Computed values

Within r2SCAN on HSE06 geometries, a Ga dopant on an In site adjacent to a Ga dopant on an In site (Ga_In–Ga_In) in cubic In₂O₃ (+1 charge state, spin-1/2, at In sites with 6 and 6 O neighbors at average distances of 2.18 and 2.19 Å respectively, near-C1 symmetry) is found to have a net spin on all the Ga atoms of -0.01 electrons, a net spin on all the In atoms of -0.02 electrons and a net spin on all the O atoms of 1.03 electrons.
SiCl₄* dissociation to SiCl₃* + Cl* over Cl-precovered (8.1 nm⁻²), Si-terminated tetragonal MoSi₂(112) (simulation cell of 1.24 nm² in the surface plane) was studied in r2SCAN+rVV10//rev-vdW-DF2 (remark: the same calculation in rev-vdW-DF2 missed its lab check on clean surfaces' barriers; the surface itself rearranges; the layer has a lower arrangement that the search missed; the saddle has no imaginary mode on a rigid slab; the layer rearranges into a higher form than its reference, and a lower one may exist; may include a further rebuilding of the surface; the saddle is mainly another motion than the bond's breaking), where its activation barrier from the adsorbed reactant equals 2.74 eV.
Within r2SCAN+rVV10//rev-vdW-DF2, the reaction Ni(Me-amd)2(g) + 7 CH3CH(CH3)OH(g) → Ni(s) + 7 CH3C(CH3)O(g) + 2 N2(g) + 8 CH4(g) (Me-amd: N,N'-dimethylacetamidinate) (remark: this method missed its lab check, putting depositions too far uphill) is found to have an electronic reaction energy of -1.72 eV, a reaction free energy with each gas at 1 bar (200 °C) of -9.32 eV, a reaction free energy with each gas at 1 bar (300 °C) of -10.68 eV and a reaction free energy with each gas at 1 bar (400 °C) of -12.03 eV.
A Fe dopant on an Al site (Fe_Al) in luzonite Ga₀.₇₅Al₀.₂₅As [P-43m] (chemically ordered alloy) was studied in DFT-HSE06 (remark: less sure for a partly filled d or f shell; this method missed its lab check), where its transition level above valence band (0/-1) equals 0.48 eV and its transition level below conduction band (0/-1) equals 1.19 eV.
Within DFT-PBEsol, the band of the Si-O stretch of OH bonded to Hf and Si (one mode per cell) at the reacting site before the step O-HfCl3* + H → O-HfCl2* + HCl (earlier: HfCl4 binds at O-H and loses Cl as HCl) on Q³ α-cristobalite SiO₂(101) surface (4.9 SiOH nm⁻²) (lateral cell size 1.6 nm²) (remark: not checked against measurements; less sure, as it couples to atoms that were held; rough, from few k-points) is found to have an infrared intensity (per cell, summed over both in-plane directions) of 500 km/mol.
Within PBE0-D3(BJ)/SMD//B3LYP-D4, aqueous Hf-O scission with H₃PO₄ as the etching species (Hf(OH)₃-OHf(OH)₃ cluster for HfO₂) (4 additional explicit waters, etchant concentration 1 mol/L, via initial coordination of the entering group to the metal) (remark: this method missed its lab check; the change with temperature is unreliable; the metal has fewer neighbors than in many solids, so may react far more easily than its film; the metal may hold too few waters; ωB97M-V's barriers on metals are below measured ones; forms with a further bridge, which can be much lower, were left out) is found to have a log10 of the Eyring rate per bond in s⁻¹ (80 °C, 1 mol/L of etchant) of 6.0 and a log10 of the Eyring rate per bond in s⁻¹ (160 °C, 1 mol/L of etchant) of 7.3.
Within DFT-r2SCAN, an O atom (bonded to 2 Ga and 1 Zn; 3.86 Å from the defect) at interstitial H (charge -1; as H on metal; nearest metals Zn at 1.7 Å, Zn at 1.8 Å, Zn at 1.9 Å, Zn at 2.6 Å and Zn at 3.3 Å) in amorphous Ga-Zn oxide (Ga:Zn = 1:2) (remark: not checked against measurements; a learned potential made the glass; usually not the lowest form at this charge; without the cell's charged background, about 0.2 eV higher per unit of positive charge; with the core hole its sign may differ) is found to have an initial-state O 1s binding-energy shift (relative to its element's mean in the defect-free film) of -0.09 eV and an initial-state O 1s binding-energy shift (relative to the same atom without the defect) of 0.03 eV.
A La dopant on a Ge site (La_Ge) in cristobalite-like GeSe₂ [I-42d] was studied in DFT-HSE06, where its displacement of the La atom from the lattice site (charge +1) equals 2.45 Å.
A Ti dopant on a Hf site (Ti_Hf) in zircon-type HfSiO₄ (spin magnetic moments of 1 and 0 μB in charge states +1 and 0, respectively) was studied in HSE06 + one-dimensional multiphonon theory (remark: from an extrapolated curve; such values missed their lab check badly, and real capture can be far faster), where its direct multiphonon capture cross-section at 300 K (hole capture at charge 0) equals 1.5e-18 cm², its direct multiphonon capture cross-section at 150 K (hole capture at charge 0) equals 3.7e-21 cm², its direct multiphonon capture cross-section at 450 K (hole capture at charge 0) equals 1.8e-17 cm², its direct multiphonon capture coefficient at 300 K (hole capture at charge 0) equals 9.2e-12 cm³/s and its activation energy of the capture cross-section near 300 K (hole capture at charge 0) equals 0.18 eV.
A Si dopant on an Al site adjacent to a Mg dopant on an Al site (Si_Al–Mg_Al) in wurtzite AlN (charge +1, spin 1/2, about C1 symmetry, nucleus: Si with 4 N at 1.74 to 1.79 Å, part of the defect, 3.78 Å from the atom with the most spin) was studied in DFT-HSE06 (remark: the isotropic part lacks core polarization), where its principal ²⁹Si hyperfine value (smallest in size) equals 0.56 MHz, its principal ²⁹Si hyperfine value (middle in size) equals 1.24 MHz and its principal ²⁹Si hyperfine value (largest in size) equals 1.28 MHz.
Within DFT-HSE06, an O vacancy near the interface of Hf0.5Zr0.5O2/SiO2 on Si(001) (1.7 Å into the amorphous Hf0.5Zr0.5O2 from interface 2, the first interface of SiO2 with Hf0.5Zr0.5O2, at a site bonded to 3 Hf) (remark: one site in one model; a metastable level; not converged with the cell's size; a lower structure may be missing; this method missed its lab check) is found to have a transition level above valence band of Si (+2/+1) of 0.72 eV, a transition level below conduction band of Si (+2/+1) of 0.40 eV, a transition level above valence band of amorphous SiO2 (+2/+1) of 4.20 eV, a transition level below conduction band of amorphous SiO2 (+2/+1) of 3.28 eV, a transition level above valence band of amorphous Hf0.5Zr0.5O2 (+2/+1) of 3.85 eV and a transition level below conduction band of amorphous Hf0.5Zr0.5O2 (+2/+1) of 1.46 eV.
A gain peak (mostly the antisymmetric N-H stretch of NH2 bonded to two Mo) in the infrared difference spectrum (after less before, reacting groups only, field normal to the surface, 20 cm-1 line width) of the step N2H4 → NH2* + NH2* (N2H4 dissociates at its N-N bond) on clean (110) surface of molybdenum (lateral cell size 1.1 nm²) was studied in r2SCAN+rVV10 (remark: such values missed their lab check in r2SCAN+rVV10; the product may have lower forms), where its harmonic wavenumber equals 3490 cm-1.
Within DFT-r2SCAN, an O atom (bonded to 2 In and 2 Ga; 3.36 Å from the defect) at an O vacancy holding one H (charge +1; as H on metal; the missing O was bonded to 1 In and 2 Ga; nearest metals In at 1.6 Å, Ga at 1.9 Å, Ga at 3.2 Å, In at 3.2 Å and Ga at 3.3 Å) in amorphous In-Ga oxide (In:Ga = 2:1) (remark: not checked against measurements; a learned potential made the glass; includes a lasting rearrangement of the glass; without the cell's charged background, about 0.2 eV higher per unit of positive charge; with the core hole its sign may differ) is found to have an initial-state O 1s binding-energy shift (relative to its element's mean in the defect-free film) of 0.39 eV and an initial-state O 1s binding-energy shift (relative to the same atom without the defect) of 0.31 eV.
BAs (F-43m) with S on 1.56% of the As sites (5.7×10²⁰ cm⁻³) (periodic array of neutral dopants, at the undoped r2SCAN lattice, no spin-orbit coupling) was studied in DFT-r2SCAN (remark: the same calculation in HSE06 missed its lab check), where its calculated change in the band gap (undoped host with as many electrons in jellium) equals -0.005 eV, its optical effective mass (undoped host with as many electrons in jellium) equals 0.330 m_e and its unscreened plasma energy (undoped host with as many electrons in jellium) equals 1.54 eV.
An O atom (bonded to N of the surface) of reacted O3 (split into HO2 (with H from the slab, on Hf) and H2NO (with NH2 from the slab, with no bond to the surface)) on aminated monoclinic HfO2(001), with 3.8 bridging NH2 and 3.8 bridging OH per nm² (coverage 0.95 per nm²) was studied in r2SCAN+rVV10 (remark: the surface is metastable, as it has a lower form; other products may be lower), where its bond length O-N (to the surface) equals 1.22 Å and its height above the adsorbate-free surface's top heavy atom equals 2.5 Å.
polar orthorhombic (Pca21) Hf0.5Zr0.5O2 with Tm on 6.25% of the cation sites and compensating vacancies on 1.56% of the O sites (stress-free, one quasi-random Hf15Zr15Tm2O63 cell, single domain, axis 1 the long one and 3 along the polarization as counted from fluorite) was studied in r2SCAN+rVV10 (remark: not checked against measurements), where its elastic constant C11 equals 378 GPa, its elastic constant C22 equals 388 GPa, its elastic constant C33 equals 382 GPa, its elastic constant C23 equals 128 GPa, its elastic constant C13 equals 117 GPa and its elastic constant C12 equals 152 GPa.
Within HSE06 ΔSCF on r2SCAN geometries, P on the In site adjacent to a Cd dopant on an In site (P_In–Cd_In) in zinc-blende InP [F-43m] (charge +1, atom: P with 4 P at 2.21 to 2.25 Å, part of the defect) (remark: such values missed their lab check, which had only other elements; one k-point can split like atoms by about 0.3 eV) is found to have a core-level P 2p binding-energy shift (relative to the perfect crystal) of 3.55 eV.
Within G0W0@ωB97X-D3(BJ)//ωB97X-D3(BJ), gaseous BMe2(NCO) (name: (isocyanato)dimethylborane) is found to have a binding energy of occupied level 1 (counted from the highest, with levels of like energy grouped) of 10.7 eV, a binding energy of occupied level 2 (counted from the highest, with levels of like energy grouped) of 11.6 eV, a binding energy of occupied level 3 (counted from the highest, with levels of like energy grouped) of 12.6 eV, a binding energy of occupied level 4 (counted from the highest, with levels of like energy grouped) of 13.5 eV, a binding energy of occupied level 5 (counted from the highest, with levels of like energy grouped) of 14.0 eV and a binding energy of occupied level 6 (counted from the highest, with levels of like energy grouped) of 14.3 eV.
Interstitial nitrogen at the basal 30° Shockley partial with an silicon core in SiC [P6₃mc] (4H polytype, Burgers vector 1/3⟨1-100⟩, line along ⟨11-20⟩, glide plane (0001), core structure: glide set, with its core atoms paired along the line, one defect per 12.3 Å of line) was studied in DFT-r2SCAN, where its distance from N to its nearest atom (in the bulk, charge 0) equals 1.38 Å, its Löwdin charge of N (in the bulk, charge 0) equals -0.73 e, its Hirshfeld moment of N (in the bulk, charge 0) equals 0.10 μB and its relaxation volume (in the bulk, charge 0) equals 11.5 Å³.
inward B diffusion at the C54 TiSi₂(131) surface with Si/Ti termination (axes a < b < c, 1.4 B atoms/nm², from its most stable site up to 2.15 Å deep to that 2.15 to 4.3 Å deep) was studied in r2SCAN+rVV10 on rescaled rev-vdW-DF2 geometries (remark: not checked against measurements; the saddle leads to a state with a displaced host atom), where its overall barrier (without zero-point energy) equals 1.25 eV.
Within rev-vdW-DF2, the Ru(acac)3* → Ru(CH₃C(O)CHC(CH₂)O)(acac)2* + H* step on ruthenium (0001) bearing 5.7 adsorbed NH per nm² (1.59 nm² cell, acac: acetylacetonate) (remark: this method missed its lab check on clean surfaces' barriers) is found to have an activation barrier from the adsorbed reactant of 0.16 eV.
Within LAK on r2SCAN geometries, a Ga atom (bonded to 4 O; 3.77 Å from the defect) at an O vacancy holding two H (charge 0; as two H on metals; the missing O was bonded to 1 In, 2 Ga and 1 Zn; nearest metals Ga at 1.7 Å, Zn at 1.8 Å, In at 2.2 Å, Ga at 3.1 Å and In at 3.7 Å) in amorphous multicomponent oxide with In, Ga and Zn cations in a mole ratio of 2:1:1 (remark: such values missed their lab check; a learned potential made the glass) is found to have a quadrupole coupling C_Q of ⁷¹Ga of 16.1 MHz.
The reaction 1/2 H2(g) → H(surface) on initially bare Au(100), after adsorbing 8.9 H per nm² (1.34 nm² cell) was studied in RPBE//r2SCAN+rVV10 (remark: r2SCAN+rVV10 missed its lab check), where its mean reaction energy (from zero up to this coverage) equals 0.27 eV and its mean reaction energy (from 5.9 per nm² up to this coverage) equals 0.37 eV.
Within DFT-r2SCAN, the (210) surface of NaCl [Fm-3m] (16.3 Å slab, with a stepped cut in a cell of 5.60 × 12.52 Å, for the Cl atom 1.24 Å below the outermost atom) is found to have a Bader charge of -0.88 e and a shortest Cl-Na distance of 2.684 Å.